Q: What does DFT-r2SCAN give for a substitutional Ru impurity at the Sb site in enargite-type Cu$_3$S$_4$Sb (1/4 substitution)?
A: The energy of substitution is -0.1 eV.

Task: estimate the DFT-HSE06 result for Mn substituting for V in VTa4NbC6 (space group P3m1) (1 in 4) (remark: doubtful).
Answer: energy of substitution 1.8 eV

Q: What does DFT (LDA) give for Ge substituting for Si in CoAl6Si2 (space group P31m) (1 in 12) (remark: doubtful: it includes the strain energy of another functional's geometry)?
A: The energy of substitution is 0.0 eV.

Q: What does DFT-HSE06 give for a (100)-oriented orthorhombic Bi$_2$O$_2$S surface (space group Pnnm, #58) (3.8 Å slab)?
A: The mean nearest-neighbour distance is 2.230 Å, the slab thickness d between the centres of the outermost atoms is 2.201 Å and the shortest nearest-neighbor distance is 2.077 Å.

Task: estimate the r2SCAN+SOC result for a neutral Cu monovacancy in cubic CuTa$_3$ (space group Pm-3n, #223) (supercell size: 32 atoms).
Answer: density of states N(E) averaged over approximately E$_F$ ± 0.4 eV 1.090 states/eV per atom

Task: estimate the MACE-MPA-0 (machine-learned potential) result for orthorhombic B$_8$CaMg (space group Pmn2$_1$, #31).
Answer: Voigt–Reuss–Hill shear modulus 94.79 GPa, Hill Young's modulus E$_H$ 238.5 GPa, maximum zone-centre phonon frequency ω$_{max}$ of the modelled cell 983.5 1/cm, enthalpy of mixing ΔH$_{mix}$ from the Pnma end members MgB$_4$ and CaB$_4$ 16.64 meV per atom, Hill-averaged Poisson ratio 0.258 and longitudinal sound speed in the polycrystalline material 10.42 km/s

Q: What does PBEsol+DMFT give for Zr3VTe8 (space group R-3m)?
A: The maximum long-time d-shell magnetic moment in the paramagnetic phase is 2.007 μB and the largest instantaneous d-electron local moment is 2.531 μB.

Q: What does rSCAN give for a (11-20)-oriented rhombohedral Mg$_2$Pb$_3$S$_3$Se$_2$ surface (space group R-3m, #166) (6.0 Å slab)?
A: The EA is 4.3 eV.

Q: What does SevenNet-0 (machine-learned potential) give for a neutral Ga monovacancy in cubic GaNi$_4$Zr (space group F-43m, #216) (24-atom cell, chemical potentials of the pure elements)?
A: The formation energy E$_f$ is 1.9 eV.

Q: What does DFT-HSE06 give for a (110)-oriented tetragonal GeIn$_2$S surface (space group I-42d, #122) (8.5 Å slab)?
A: The EA is 3.7 eV.

Q: What does WC give for cubic AlCuNiTi (space group F-43m, #216)?
A: The density of states N(E) averaged over approximately E$_F$ ± 0.4 eV is 0.527 states/eV per atom.

Task: estimate the MVS result for a (010) film of InSn5 (about 14 Å thick ({110} on the underlying tetragonal axes), with Pb for the outermost Sn).
Answer: density of states N(E) averaged over approximately E$_F$ ± 0.2 eV 0.448 states/eV per atom

Task: estimate the DFT-r2SCAN result for a (11-20)-oriented trigonal F$_6$HfRb$_2$ surface (space group P-3m1, #164) (9.1 Å slab).
Answer: EA 1.5 eV

Q: What does DFT-PBEsol give for the (11-20) surface of Pd3Ge4 (space group R-3m) (9.8 Å film)?
A: The E$_{surf}$ is 1.0 J/m².

Q: What does DFT-HSE06 give for a neutral C interstitial in CoNi2Sb (space group P4/mmm) (32-atom cell, from the pure elements) (remark: doubtful: it includes the strain energy of another functional's geometry)?
A: The formation energy E$_f$ is 0.1 eV.

Task: estimate the DFT-HSE06 result for a (110)-oriented orthorhombic AsBa$_2$BiCd surface (space group Cmc2$_1$, #36) (4.6 Å slab).
Answer: theoretical lowest direct bandgap 1.204 eV

Task: estimate the DFT-HSE06 result for a neutral Bi-on-I antisite in a sheet of Bi2O2BrI (24-atom cell) (remark: doubtful: a hybrid seldom loses a moment, so this one has probably kept a false state from its start).
Answer: theoretical largest spacing between adjacent energy levels near the Fermi level 0.984 eV, theoretical HOMO-LUMO energy gap ΔE$_{HL}$ 0.000 eV, total magnetic moment per cell 0.000 μB and largest local spin magnetic moment μ$_{spin}$ 0.000 μB

Task: estimate the DFT-HSE06 result for AgIn3Sn2S8 (space group R3m).
Answer: density of states N(E) averaged over approximately E$_F$ ± 0.4 eV 0.048 states/eV per atom

Task: estimate the DFT (LDA) result for a neutral C interstitial in trigonal Al$_2$C$_2$La (space group P-3m1, #164) (supercell size: 30 atoms).
Answer: density of states N(E) averaged over approximately E$_F$ ± 0.4 eV 0.212 states/eV per atom

Q: What does DFT-r2SCAN give for orthorhombic ordered BiPTe$_{0.5}$S$_{0.5}$ (space group Pmn2$_1$, #31) (remark: doubtful: it includes the strain energy of another functional's geometry)?
A: The E$_{form}$ is 0.0 eV/atom.

Q: What does DFT (LDA) give for monoclinic Se$_4$SnZr (space group P2$_1$/m, #11)?
A: The electron effective mass is 0.76 m_e.

Q: What does DFT-PBEsol give for the (11-20) surface of NaInSe2 (space group R-3m) (7.9 Å film)?
A: The EA is 3.6 eV.

Task: estimate the DFT-PBEsol result for triclinic AlC$_4$TiV$_2$ (space group P-1, #2).
Answer: density of states N(E) averaged over approximately E$_F$ ± 0.4 eV 0.327 states/eV per atom

Q: What does DFT-HSE06 give for Ti3Ta3Si4 (space group C2)?
A: The density of states N(E) averaged over approximately E$_F$ ± 0.4 eV is 0.265 states/eV per atom.

Q: What does DFT-r2SCAN give for a (110)-oriented tetragonal ordered Ba$_{0.8}$Sr$_{0.2}$Zn surface (space group P4/mmm, #123) (5.6 Å slab)?
A: The mean nearest-neighbour distance is 3.210 Å, the slab thickness d between the centres of the outermost atoms is 3.144 Å and the shortest nearest-neighbor distance is 3.109 Å.

Task: estimate the MACE-MPA-0 (machine-learned potential) result for monoclinic CsMgNaO$_2$ (space group C2/c, #15).
Answer: E$_{form}$ -1.8 eV/atom

Task: estimate the rev-vdW-DF2 result for BiSbSe3 (space group Cm).
Answer: atomic volume 29 Å³ per atom

Task: estimate the HISS result for a (001)-oriented orthorhombic Ca$_3$N$_3$Ta surface (space group Cmcm, #63) (10.2 Å slab).
Answer: valence band maximum below the vacuum level 3.4 eV

Q: What does DFT-HSE06 give for neutral H at an interstitial site in tetragonal AlSi$_2$Ta$_5$ (space group I4/mcm, #140) (supercell size: 32 atoms)?
A: The density of states N(E) averaged over approximately E$_F$ ± 0.4 eV is 0.215 states/eV per atom.

Task: estimate the DFT-PBEsol result for the (110) surface of Nb8W2Mo (space group C2/m) (8.5 Å film).
Answer: electron work function 3.9 eV

Q: What does DFT-r2SCAN give for Li2MgIr (space group P-43m)?
A: The lattice parameter a is 6.153 Å.

Task: estimate the MACE-MPA-0 (machine-learned potential) result for the (001) surface of Ni2GaP (space group P21/c) (7.8 Å film).
Answer: E$_{surf}$ 1.6 J/m²